{"compound": "C2 Ge2 Si3 Zr1", "space_group": "P3m1", "method": "DFT (LDA)", "remark": "doubtful: it includes the strain energy of another functional's geometry", "formation energy [eV/atom]": 0.13}